Task: estimate the r²SCAN+rVV10 result for a full inhibitor layer of tris(dimethylamino)(methyl)silane (bound by SiMe(NMe2)3 + H* → SiC5H15N2* + C2H7N) on methylated amorphous SiO$_{2}$ with 2.8 Si-CH$_{3}$/nm² and 1.4 OH/nm² (model of SiOCH) (1.45 nm² cell, 0.7 molecules per nm²) (remark: another form might fill its gaps; one patch of a glass that a learned potential made; the slab may have a lower form).
Answer: A$_{vdW}$/A$_{surface}$, with A$_{vdW}$ the area covered by the molecules' van der Waals spheres 0.31, D$_{max}$ of the openings in the layer 8.7 Å and average height of each molecule's highest atom above the surface 3.9 Å

Q: What does HISS give for N on O's site in amorphous InGaZnO4 (at an O site originally bonded to Zn at 1.97 Å, Ga at 2.01 Å, In at 2.11 Å, In at 2.54 Å) (remark: a learned potential made the glass; not checked against measurements, and a related check on crystals missed; a single hole may be bound too weakly; one site in one model)?
A: The donor ionization energy (+/0) is 1.47 eV, the E$_{c}$ − ε(0/-) is 0.93 eV, the ε(+/0) − E$_{v}$ is 1.92 eV and the acceptor ionization energy (0/-) is 2.46 eV.

Q: What does rev-vdW-DF2 on r²SCAN+rVV10 geometries give for the reaction Hf-O + HF → Hf-F + H-O of one molecule with one Hf-O bond in amorphous-phase HfO$_{2}$ (at one 2.17 Å bond picked as typical, with the attacked Hf bonded to 7 O, and the leaving O to 4 Hf at angles of 101°, 106° and 130° to the bond) (remark: the same calculation in r2SCAN+rVV10 missed its lab check on reaction energies; a learned potential made the glass; other bonds change too; the search is unsure in glasses with a metal; the molecule splits at another bond first; the attacked bond doesn't fully break)?
A: The reaction energy relative to the gas-phase molecule and the pristine glass (negative = exothermic) is 0.24 eV.

Task: estimate the r²SCAN+rVV10//rev-vdW-DF2 result for HCOOH_ads on ruthenium (0001) (remark: the same calculation in rev-vdW-DF2 missed its lab check on binding energies).
Answer: ΔG$_{ads}$ (harmonic approximation, 200 °C, 10 Pa) 0.19 eV, ΔG$_{ads}$ (harmonic approximation, 300 °C, 10 Pa) 0.43 eV and ΔG$_{ads}$ (harmonic approximation, 400 °C, 10 Pa) 0.67 eV

Q: What does r²SCAN give for Sn solute at the Σ13 (431)/[$\bar{1}$11] symmetrical tilt grain boundary of bcc Mo (one solute atom per 1.01 nm²) (remark: only its sign was checked against measurements)?
A: The Rice-Wang change in work of separation per solute atom, solute at its most stable site on either fracture surface (negative if embrittling) is -1.98 eV and the change in ideal work of separation per area, solute in its most stable free-surface site on either side is -0.31 J m⁻².

Task: estimate the r²SCAN ΔSCF on r²SCAN+rVV10 geometries result for a surface Al atom (bonded to 5 O; 1.5 Å below the adsorbate-free surface's top heavy atom) beside reacted BCl3 (split into BCl2 (on Al and O) and Cl (on Al)) on bare α-Al2O3(0001) (coverage 0.73 per nm²) (remark: its lab check passed, but had no case like this; other products may be lower).
Answer: aluminum 2p3/2 core-electron binding energy shift (ΔCEBE) from the same level in the substrate 0.29 eV, Al 2p3/2 CLS in the initial-state approximation, relative to the substrate peak 0.14 eV and final-state contribution to the Al 2p3/2 core-level shift relative to the substrate peak 0.15 eV